formula, system, functional, remark, result
amorphous Al2SiO5, "one Ar atom, at one cell's bottleneck, in a ring of 3 Al, 3 Si and 6 O atoms, centred 1.62 Å from the nearest atom of the undisturbed glass, closest contact Ar to O 2.43 Å, at the transition state", r2SCAN+rVV10, a learned potential made the glass; bonds of the glass change, "highest harmonic frequency from the guest-only partial Hessian 320 1/cm; guest harm. vib. freq. (2nd highest, glass fixed) 260 1/cm"
hydrogenated amorphous Si network (H12Si108) in which 10% of the atoms are H, "one Ne atom, at one cell's lowest site, centred 2.47 Å from the nearest atom of the undisturbed glass, closest contact Ne to H 2.41 Å, at rest", r2SCAN+rVV10, a learned potential made the glass; bonds of the glass change, "highest harmonic frequency from the guest-only partial Hessian 100 1/cm; guest harm. vib. freq. (2nd highest, glass fixed) 70 1/cm; 3rd highest harmonic frequency from the guest-only partial Hessian 40 1/cm"
H-free amorphous silicon oxycarbide with 9 at.% C (Si42C10O64 model), "one CO2 molecule, at one cell's bottleneck, in a ring of 7 Si and 7 O atoms, centred 2.27 Å from the nearest atom of the undisturbed glass, closest contact C to O 2.43 Å, at the transition state", r2SCAN+rVV10, "the glass is a bond-switching model; for the intact gas, which may also react with the glass", 7th highest harmonic vibrational wavenumber of the guest in the rigid glass 180 1/cm; 8th highest harmonic vibrational wavenumber of the guest in the rigid glass 170 1/cm
organosilicate glass (SiCOH) with two methyl groups to three Si (modelled as Si27C18O45H54), "one H2 molecule, at one cell's lowest site, centred 2.83 Å from the nearest atom of the undisturbed glass, closest contact H to H 2.81 Å, at rest", r2SCAN+rVV10, the glass is a bond-switching model, "highest harmonic frequency from the guest-only partial Hessian 4340 1/cm; guest harm. vib. freq. (2nd highest, glass fixed) 270 1/cm; 3rd highest harmonic frequency from the guest-only partial Hessian 240 1/cm; 4th highest harmonic vibrational wavenumber of the guest in the rigid glass 150 1/cm; 5th highest harmonic vibrational wavenumber of the guest in the rigid glass 140 1/cm"
organosilica glass (SiCOH) with equimolar CH3 and Si (model composition Si22C22O33H66), "one CH4 molecule, at one cell's lowest site, centred 2.64 Å from the nearest atom of the undisturbed glass, closest contact H to H 2.31 Å, at rest", r2SCAN+rVV10, the glass is a bond-switching model, 7th highest harmonic vibrational wavenumber of the guest in the rigid glass 1330 1/cm; 8th highest harmonic vibrational wavenumber of the guest in the rigid glass 1310 1/cm; 9th highest harmonic vibrational wavenumber of the guest in the rigid glass 1310 1/cm; 10th highest harmonic vibrational wavenumber of the guest in the rigid glass 260 1/cm; 11th highest harmonic vibrational wavenumber of the guest in the rigid glass 220 1/cm; 12th highest harmonic vibrational wavenumber of the guest in the rigid glass 160 1/cm
amorphous hydrogenated silicon carbonitride (a-SiCN:H) containing 21 at.% hydrogen (Si46N32C26H28 model), "one NH3 molecule, at one cell's lowest site, centred 1.89 Å from the nearest atom of the undisturbed glass, closest contact H to H 1.30 Å, at rest", r2SCAN+rVV10, "the glass is a bond-switching model; bonds of the glass change; for the intact gas, which may also react with the glass", 7th highest harmonic vibrational wavenumber of the guest in the rigid glass 990 1/cm; 8th highest harmonic vibrational wavenumber of the guest in the rigid glass 860 1/cm; 9th highest harmonic vibrational wavenumber of the guest in the rigid glass 620 1/cm; 10th highest harmonic vibrational wavenumber of the guest in the rigid glass 520 1/cm; 11th highest harmonic vibrational wavenumber of the guest in the rigid glass 370 1/cm; 12th highest harmonic vibrational wavenumber of the guest in the rigid glass 210 1/cm
"SiO2 (amorphous, densified)", "one Cl2 molecule, at one cell's bottleneck, in a ring of 8 Si and 8 O atoms, centred 2.12 Å from the nearest atom of the undisturbed glass, closest contact Cl to O 2.65 Å, at the transition state", r2SCAN+rVV10, "the glass is a bond-switching model; for the intact gas, which may also react with the glass; a lower path may be missing", "highest harmonic frequency from the guest-only partial Hessian 570 1/cm; guest harm. vib. freq. (2nd highest, glass fixed) 270 1/cm; 3rd highest harmonic frequency from the guest-only partial Hessian 260 1/cm; 4th highest harmonic vibrational wavenumber of the guest in the rigid glass 190 1/cm; 5th highest harmonic vibrational wavenumber of the guest in the rigid glass 180 1/cm"
TiO2 in the amorphous state, "one Ar atom, at one cell's lowest site, centred 2.3 Å from the nearest atom of the undisturbed glass, closest contact Ar to O 2.58 Å, at rest", r2SCAN+rVV10, a learned potential made the glass, "highest harmonic frequency from the guest-only partial Hessian 240 1/cm; guest harm. vib. freq. (2nd highest, glass fixed) 170 1/cm; 3rd highest harmonic frequency from the guest-only partial Hessian 150 1/cm"
P2O5-SiO2 glass with an atomic ratio Si:P of 8:1 (model composition Si32P4O74), "one Ar atom, at one cell's lowest site, centred 2.88 Å from the nearest atom of the undisturbed glass, closest contact Ar to O 2.95 Å, at rest", r2SCAN+rVV10, the glass is a bond-switching model, "highest harmonic frequency from the guest-only partial Hessian 130 1/cm; guest harm. vib. freq. (2nd highest, glass fixed) 100 1/cm; 3rd highest harmonic frequency from the guest-only partial Hessian 50 1/cm"
"SiN:H (amorphous, H content 20 at.%, model Si44N62H26)", "one NH3 molecule, at one cell's bottleneck, in a ring of 6 Si and 6 N atoms, centred 2.03 Å from the nearest atom of the undisturbed glass, closest contact H to N 1.49 Å, at the transition state", r2SCAN+rVV10, "the glass is a bond-switching model; for the intact gas, which may also react with the glass; a lower path may be missing", "highest harmonic frequency from the guest-only partial Hessian 3480 1/cm; guest harm. vib. freq. (2nd highest, glass fixed) 3210 1/cm; 3rd highest harmonic frequency from the guest-only partial Hessian 2850 1/cm; 4th highest harmonic vibrational wavenumber of the guest in the rigid glass 1670 1/cm; 5th highest harmonic vibrational wavenumber of the guest in the rigid glass 1630 1/cm; 6th highest harmonic vibrational wavenumber of the guest in the rigid glass 1360 1/cm"
a-SiC:H with 42 at.% H (modeled as Si40C44H60), "one CO molecule, at one cell's lowest site, centred 2.3 Å from the nearest atom of the undisturbed glass, closest contact C to H 2.46 Å, at rest", r2SCAN+rVV10, "the glass is a bond-switching model; for the intact gas, which may also react with the glass", "highest harmonic frequency from the guest-only partial Hessian 2140 1/cm; guest harm. vib. freq. (2nd highest, glass fixed) 210 1/cm; 3rd highest harmonic frequency from the guest-only partial Hessian 170 1/cm; 4th highest harmonic vibrational wavenumber of the guest in the rigid glass 120 1/cm; 5th highest harmonic vibrational wavenumber of the guest in the rigid glass 100 1/cm; 6th highest harmonic vibrational wavenumber of the guest in the rigid glass 70 1/cm"
amorphous hydrogenated silicon carbonitride (a-SiCN:H) containing 39 at.% hydrogen (Si36N22C28H54 model), "one CH4 molecule, at one cell's lowest site, centred 2.88 Å from the nearest atom of the undisturbed glass, closest contact H to H 2.37 Å, at rest", r2SCAN+rVV10, the glass is a bond-switching model, "highest harmonic frequency from the guest-only partial Hessian 3120 1/cm; guest harm. vib. freq. (2nd highest, glass fixed) 3110 1/cm; 3rd highest harmonic frequency from the guest-only partial Hessian 3100 1/cm; 4th highest harmonic vibrational wavenumber of the guest in the rigid glass 2980 1/cm; 5th highest harmonic vibrational wavenumber of the guest in the rigid glass 1550 1/cm; 6th highest harmonic vibrational wavenumber of the guest in the rigid glass 1540 1/cm"
sp²-hybridized amorphous BN, "one Xe atom, at one cell's lowest site, centred 2.71 Å from the nearest atom of the undisturbed glass, closest contact Xe to N 3.07 Å, at rest", r2SCAN+rVV10, the glass is a bond-switching model, "highest harmonic frequency from the guest-only partial Hessian 130 1/cm; guest harm. vib. freq. (2nd highest, glass fixed) 90 1/cm; 3rd highest harmonic frequency from the guest-only partial Hessian 70 1/cm"
B- and P-doped silica glass with B:P:Si = 3:2:14 (simulated as Si28B6P4O75), "one CH4 molecule, at one cell's bottleneck, centred 2.88 Å from the nearest atom of the undisturbed glass, closest contact H to O 2.45 Å, at the transition state", r2SCAN+rVV10, the glass is a bond-switching model; bonds of the glass change; the gas only turns or shifts at the saddle; counted from a lower form of the glass, 13th highest harmonic vibrational wavenumber of the guest in the rigid glass 160 1/cm; 14th highest harmonic vibrational wavenumber of the guest in the rigid glass 130 1/cm
amorphous SiOCN with 11 at.% H (Si40O40N18C10H14 model), "one CH4 molecule, at one cell's lowest site, centred 2.76 Å from the nearest atom of the undisturbed glass, closest contact H to H 2.38 Å, at rest", r2SCAN+rVV10, the glass is a bond-switching model, 7th highest harmonic vibrational wavenumber of the guest in the rigid glass 1320 1/cm; 8th highest harmonic vibrational wavenumber of the guest in the rigid glass 1310 1/cm; 9th highest harmonic vibrational wavenumber of the guest in the rigid glass 1300 1/cm; 10th highest harmonic vibrational wavenumber of the guest in the rigid glass 240 1/cm; 11th highest harmonic vibrational wavenumber of the guest in the rigid glass 200 1/cm; 12th highest harmonic vibrational wavenumber of the guest in the rigid glass 160 1/cm
hydrogenated amorphous carbon (a-C:H) with 36% H (modelled as C96H54), "one triplet O2 molecule, at one cell's lowest site, centred 2.63 Å from the nearest atom of the undisturbed glass, closest contact O to H 2.55 Å, at rest", r2SCAN+rVV10, the glass is a bond-switching model; the search can miss sites where the gas takes an electron or reacts; another electronic state may be lower, "highest harmonic frequency from the guest-only partial Hessian 1520 1/cm; guest harm. vib. freq. (2nd highest, glass fixed) 80 1/cm; 3rd highest harmonic frequency from the guest-only partial Hessian 70 1/cm; 4th highest harmonic vibrational wavenumber of the guest in the rigid glass 60 1/cm; 5th highest harmonic vibrational wavenumber of the guest in the rigid glass 50 1/cm; 6th highest harmonic vibrational wavenumber of the guest in the rigid glass 30 1/cm"